DFT results

- amorphous TiO2 with 4.1 OH per nm², bis(ethylcyclopentadienyl)ruthenium adsorbed on a full inhibitor layer of trimethoxy(propyl)silane (bound by Si(nPr)(OMe)3 + H* → SiC5H13O2* + CH4O; 2.0 per nm²), 1.46 nm² cell: transition-state theory on r2SCAN+rVV10 (remark: not checked against measurements; one patch of a glass that a learned potential made; with estimated vibrations) log₁₀ of the Arrhenius prefactor for desorption of the intact molecule, in s⁻¹, at 250 °C 18.2
- amorphous Si3N4 substrate (NH2 density 4.3/nm², NH density 4.3/nm²) after HF-eliminating chemisorption of the WF6 precursor on N-H* to give N-WF5*, H2 adsorbed, slab cell with a surface area of 1.16 nm²: transition-state theory on r2SCAN+rVV10 (remark: not checked against measurements; one patch of a glass that a learned potential made; the precursor's own reaction is doubtful; the slab has a lower form) log₁₀ of the Arrhenius prefactor for desorption of the intact molecule, in s⁻¹, at 250 °C 12.9, log10[k_des,mol (s⁻¹)] at 150 °C 12.9, log10[k_des,mol (s⁻¹)] at 250 °C 12.9, log10[k_des,mol (s⁻¹)] at 350 °C 12.9, log10[k_des,mol (s⁻¹)] at 450 °C 12.9
- clean ruthenium (0001) surface, MoO2Cl2 adsorbed on a full inhibitor layer of butanal (bound by butanal → C4H7O* + ½ H2; 3.8 per nm²), slab cell with a surface area of 1.57 nm²: transition-state theory on r2SCAN+rVV10 (remark: not checked against measurements; with estimated vibrations) log₁₀ of the Arrhenius prefactor for desorption of the intact molecule, in s⁻¹, at 400 °C 17.4
- bare TiN(100) surface, MoO2Cl2 adsorbed on a full inhibitor layer of trichloro(propyl)silane (bound by Si(nPr)Cl3 → SiC3H7Cl2* + Cl*; 1.7 per nm²), slab cell with a surface area of 1.78 nm²: transition-state theory on r2SCAN+rVV10 (remark: not checked against measurements; with estimated vibrations) log₁₀ of the Arrhenius prefactor for desorption of the intact molecule, in s⁻¹, at 400 °C 19.1